Simulation summary

La2Rh3Y2 (I213); anisotropic Eliashberg theory in r2SCAN; Tc (anisotropic Eliashberg, r2SCAN) 1.3 K
cupric chromate (Cmcm); r2SCAN+U; bulk modulus 82 GPa